Calculated properties

| compound | system | theory | remark | result |
|---|---|---|---|---|
| gaseous RuHCl | name: chlorohydridoruthenium | r2SCAN-D4//ωB97X-D3(BJ) | a ground state's spin is unsure | electronic energy difference (triplet minus quintet) 0.09 eV |
| the gas-phase reaction BiMe2(OMe) → BiMe2 + OMe | - | ωB97M(2)//PBE0-D3(BJ) | not checked against measurements | BDE at 298 K 254.9 kJ mol⁻¹ |
| single Au adatom on bare α-quartz SiO2(0001), closed by siloxane bridges | - | r2SCAN+rVV10 | - | nearest-neighbor O distance at the saddle point of the minimum-barrier hop 2.98 Å; elevation above the unadsorbed surface's outermost atom at the activated state of the easiest hop 2.59 Å; Bader charge at the transition state of the lowest-barrier hop 0.01 e; size of the adatom's Hirshfeld spin moment at the activated state of the easiest hop 0.90 Bohr magnetons |
| addition MoO₂Cl₂(g) + N₂H₄(g) → MoO(NH₂NH)(OH)Cl₂(g) | - | ωB97M-V//ωB97X-D3(BJ) | not checked against measurements | ΔH_rxn at 298 K -31.8 kJ mol⁻¹; ΔG_rxn (100 °C, 1 bar) 34.6 kJ mol⁻¹; ΔG_rxn (200 °C, 1 bar) 52.2 kJ mol⁻¹; ΔG_rxn (300 °C, 1 bar) 69.6 kJ mol⁻¹; ΔG_rxn (400 °C, 1 bar) 86.7 kJ mol⁻¹ |